Calculated properties

According to MACE-MPA-0 (machine-learned potential), Sr2Y2O5 [#12] (remark: without LO-TO splitting) has an ω_max(Γ) of 501 cm^-1.

According to GGA-PBEsol, KLiCdO2 [#156] (remark: without LO-TO splitting) has an ω_max(Γ) of 499 cm^-1.

At the GGA-PBEsol level, Ti2HfVGe2 [P-4m2] (remark: without LO-TO splitting) shows an ω_max(Γ) of 315 cm^-1.

At the vdW-DF-cx level, HfCl4 [I-42m] (remark: without LO-TO splitting) shows an ω_max(Γ) of 389 cm^-1.

At the GGA-PBEsol level, SrCa5Te6 [#12] (remark: without LO-TO splitting) shows an ω_max(Γ) of 213 cm^-1.

At the PET-MAD-S 1.6 (machine-learned potential) level, Zr5Ag [#123] (remark: without LO-TO splitting) shows an ω_max(Γ) of 166 cm^-1.

According to SevenNet-0 (machine-learned potential), CuGeF6 [#2] (biaxial ε_∥ = -1.5%, (001) plane) (remark: without LO-TO splitting) has an ω_max(Γ) of 587 cm^-1.

At the r²SCAN level, Ga5N2PAs2 [#8] (remark: without LO-TO splitting) shows an ω_max(Γ) of 569 cm^-1.